First-principles data

When CuMg4V2O10 in C2/m is calculated with DFT-HSE06, the calculated band gap is 1.80 eV.

When RhCo2 in I4/mmm is calculated with r2SCAN+DMFT at 600 K with a fixed double counting, paramagnetic, the paramagnet's gap by DMFT is 0.0 eV, the largest instantaneous local moment along one axis by DMFT is 1.69 μB and the paramagnet's largest lasting local moment along one axis by DMFT is 1.04 μB.

We ran r2SCAN+U on NiZnCuO3 in Cm and found that its density is 6.77 g/cm³ and its energy above competing phases is 74 meV/atom.

When TiY2BaO6 in Cmcm is calculated with DFT-r2SCAN, the formation energy is -3.55 eV/atom.

We ran DFT-r2SCAN on Ni8Nb16C3 in R-3m and found that its formation energy is -0.31 eV/atom.

When AuCuSe in I4_1/a is calculated with r2SCAN+rVV10, the volume is 37.0 Å³/atom.

We ran DFT-r2SCAN on Gd2La6O11 in Pm and found that its magnetic moment is 0.00 μB/atom.

We ran DD-r2SCANH with spin-orbit coupling on sodium niobium oxide (NaNbO3) in Pna2_1 and found that its excess of the least direct gap over the band gap by DD-r2SCANH is 0.00 eV.

When CrFeMnLaN4 in I-4 is calculated with DFT-r2SCAN, the density is 6.11 g/cm³, the energy above competing phases is 140 meV/atom, the cohesive energy is 5.04 eV/atom and the states at Fermi level is 0.05 per eV per atom.

When Ga3RhP2 in C2/m is calculated with r2SCAN+rVV10, the magnetic moment is 0.00 μB/atom.

When IrAu3OF4 in P-1 is calculated with r2SCAN+rVV10, the density is 11.52 g/cm³, the energy above competing phases is 31 meV/atom, the cohesive energy is 3.77 eV/atom and the states at Fermi level is 0.20 per eV per atom.

When Sn3GeTe4 in R3m is calculated with r2SCAN+rVV10, the volume is 30.8 Å³/atom.

When Y2SrS2F4 in I4/mmm is calculated with DFT-r2SCAN, the calculated band gap is 2.22 eV.

When CdMn3Ti2O8 in C2221 is calculated with r2SCAN+U, the bulk modulus is 154 GPa.

We ran the RPA on the volume (on r2SCAN's orbitals) on Ag2LiRbCl4 in I222 and found that its volume by the RPA is 24.76 Å³ per atom.

We ran DFT-r2SCAN on Ag2LiCl3 in P-3m1 and found that its formation energy is -1.10 eV/atom.